First-principles data

Calculations on Al0.375Ga0.625Sb/GaSb on InAs0.875P0.125(001) with HSE06 + SOC yield a conduction-band edge of GaSb above that of Al$_{0.375}$Ga$_{0.625}$Sb of -0.264 eV, a valence-band edge of Al$_{0.375}$Ga$_{0.625}$Sb above that of GaSb of -0.164 eV, a calculated energy gap of Al$_{0.375}$Ga$_{0.625}$Sb of 1.05 eV and a calculated energy gap of GaSb of 0.627 eV.
Calculations on the junction between In$_{0.0625}$Al$_{0.9375}$As$_{0.3125}$P$_{0.6875}$ and GaP, coherently strained to (110)-oriented Al$_{0.5625}$Ga$_{0.4375}$P with HSE06 + SOC yield a conduction-band edge of GaP above that of In$_{0.0625}$Al$_{0.9375}$As$_{0.3125}$P$_{0.6875}$ of 0.593 eV, a valence-band edge of In$_{0.0625}$Al$_{0.9375}$As$_{0.3125}$P$_{0.6875}$ above that of GaP of -0.216 eV, a calculated energy gap of In$_{0.0625}$Al$_{0.9375}$As$_{0.3125}$P$_{0.6875}$ of 1.83 eV and a calculated energy gap of GaP of 2.21 eV.
With a dielectric-dependent hybrid + SOC, we obtain for the junction between PbHfO$_3$ and KTa$_x$Nb$_{1-x}$O$_3$ (x = 0.75), coherently strained to (001)-oriented PbHfO$_3$ (remark: this method failed a lab check: barrier for electrons) a conduction-band edge of KTa$_{0.75}$Nb$_{0.25}$O$_3$ above that of PbHfO$_3$ of -0.878 eV.
With HSE06 + SOC, we obtain for the junction between In$_{0.1875}$Al$_{0.125}$Ga$_{0.6875}$As and In$_{0.125}$Ga$_{0.875}$As$_{0.8125}$P$_{0.1875}$, coherently strained to (001)-oriented GaAs a conduction-band edge of In$_{0.125}$Ga$_{0.875}$As$_{0.8125}$P$_{0.1875}$ above that of In$_{0.1875}$Al$_{0.125}$Ga$_{0.6875}$As of 0.0156 eV, a valence-band edge of In$_{0.1875}$Al$_{0.125}$Ga$_{0.6875}$As above that of In$_{0.125}$Ga$_{0.875}$As$_{0.8125}$P$_{0.1875}$ of 0.0570 eV, a calculated energy gap of In$_{0.1875}$Al$_{0.125}$Ga$_{0.6875}$As of 1.23 eV and a calculated energy gap of In$_{0.125}$Ga$_{0.875}$As$_{0.8125}$P$_{0.1875}$ of 1.30 eV.
Calculations on the junction between Al$_x$Ga$_{1-x}$As (x = 0.125) and AlAs$_{1-x}$Sb$_x$ (x = 0.4375), coherently strained to (001)-oriented AlAs$_{0.875}$Sb$_{0.125}$ with HSE06 + SOC yield a conduction-band edge of AlAs$_{0.5625}$Sb$_{0.4375}$ above that of Al$_{0.125}$Ga$_{0.875}$As of 0.165 eV, a valence-band edge of Al$_{0.125}$Ga$_{0.875}$As above that of AlAs$_{0.5625}$Sb$_{0.4375}$ of -0.0816 eV, a calculated energy gap of Al$_{0.125}$Ga$_{0.875}$As of 1.25 eV and a calculated energy gap of AlAs$_{0.5625}$Sb$_{0.4375}$ of 1.34 eV.
With a dielectric-dependent hybrid + SOC, we obtain for the junction between KNbO$_3$ and YSc$_x$Lu$_{1-x}$O$_3$ (x = 0.5), coherently strained to (001)-oriented LaScO$_3$ (remark: this method failed a lab check: barrier for electrons) a conduction-band edge of YSc$_{0.5}$Lu$_{0.5}$O$_3$ above that of KNbO$_3$ of 3.74 eV.
Calculations on the junction between Ge and ZnS$_{0.1875}$Se$_{0.75}$Te$_{0.0625}$, coherently strained to (110)-oriented GaAs with HSE06 + SOC (remark: this method failed a lab check: barrier for electrons) yield a conduction-band edge of ZnS$_{0.1875}$Se$_{0.75}$Te$_{0.0625}$ above that of Ge of 0.0447 eV.
With HSE06 + SOC, we obtain for the junction between In$_{0.4375}$Al$_{0.5625}$As$_{0.75}$P$_{0.25}$ and In$_{0.0625}$Ga$_{0.9375}$As$_{0.875}$P$_{0.125}$, coherently strained to (110)-oriented GaAs a conduction-band edge of In$_{0.0625}$Ga$_{0.9375}$As$_{0.875}$P$_{0.125}$ above that of In$_{0.4375}$Al$_{0.5625}$As$_{0.75}$P$_{0.25}$ of -0.0479 eV, a valence-band edge of In$_{0.4375}$Al$_{0.5625}$As$_{0.75}$P$_{0.25}$ above that of In$_{0.0625}$Ga$_{0.9375}$As$_{0.875}$P$_{0.125}$ of -0.199 eV, a calculated energy gap of In$_{0.4375}$Al$_{0.5625}$As$_{0.75}$P$_{0.25}$ of 1.57 eV and a calculated energy gap of In$_{0.0625}$Ga$_{0.9375}$As$_{0.875}$P$_{0.125}$ of 1.32 eV.